DFT results

| Crystal | Case | Theory | Remark | E_ads for reactive adsorption from the gas phase (negative if exothermic) [eV] |
|---|---|---|---|---|
| (2,4-dimethylpentadienyl)(ethylcyclopentadienyl)ruthenium adsorbed on bare Co(0001) | coverage 0.68 per nm², reacted: split into RuC14H19 (on Co) and H (on Co), 1 Ru-C and 1 C-H bonds opened | rev-vdW-DF2 | the same calculation in r2SCAN+rVV10 missed its lab check; other products may be lower | -1.92 |